Task: estimate the DFT-r2SCAN result for IrRh2NiAl4 in Pmm2, #25.
Answer: density of electronic states g(E) within roughly 0.2 eV on either side of the Fermi level 0.392 states/eV per atom

Q: What does DFT (LDA) give for NbRuB in P-62m, #189?
A: The density of electronic states g(E) within roughly 0.2 eV on either side of the Fermi level is 0.623 states/eV per atom.